DFT results

rev-vdW-DF2 run on atomic H adsorbed on stepped Ir(211), adsorbate density 15.1 H nm⁻² (11/cell), lowest-energy position of the weakest-bound atom, remaining adsorbates on the surface finished: height of H relative to the top atomic plane of the clean surface = 0.31 Å, distance from the hydrogen atom to its nearest iridium neighbor = 1.77 Å, distance from H to its nearest H neighbor in the adlayer = 2.27 Å, partial charge on H from Bader analysis = -0.07 e
rev-vdW-DF2 run on atomic H on the FM Co(0001) surface, adsorbate density 10.5 H nm⁻² (5/cell), lowest-energy position of the weakest-bound atom, remaining adsorbates on the surface finished: height of H relative to the top atomic plane of the clean surface = 0.97 Å, distance from the hydrogen atom to its nearest cobalt neighbor = 1.70 Å, distance from H to its nearest H neighbor in the adlayer = 2.54 Å, partial charge on H from Bader analysis = -0.25 e, change in the slab's total magnetization = -1.4 μB